First-principles data

Compound, System, Theory, Remark, Result
"AlN(10-10) with one OH on each top Al and one H on each top N, with adsorbed TiCl4", "undissociated, 1.08 molecules/nm²", r²SCAN+rVV10, "the surface is metastable, as it has a lower form", "shortest bond from adsorbate Ti to surface O 2.15 Å; shortest hydrogen bond (N-H···Cl, from the surface's H to the acceptor) 2.51 Å; largest change in Ti-Cl bond length on adsorption 0.227 Å"
"TiCl4 adsorbed on Ir(111), with a quarter layer of O in fcc hollows (2×2)", "coverage 0.98 per nm², intact", vdW-DF2, -, shortest bond from adsorbate Ti to surface O 1.98 Å
TiF4 adsorbate on non-crystalline SiO2 with an areal density of 4.1 OH groups per nm², "undissociated, 0.69 molecules/nm²", r²SCAN+rVV10, "one small patch, and a learned potential made the glass; the surface is metastable, as it has a lower form", "shortest bond from adsorbate Ti to surface O 2.21 Å; shortest hydrogen bond (O-H···F, from the surface's H to the acceptor) 1.89 Å; largest change in Ti-F bond length on adsorption 0.119 Å"
"TiCl4 on Pt(111) precovered with 0.25 ML O in fcc sites, (2×2) cell", "undissociated, 0.94 molecules/nm²", vdW-DF2, a bond of the surface opens, shortest bond from adsorbate Ti to surface O 1.74 Å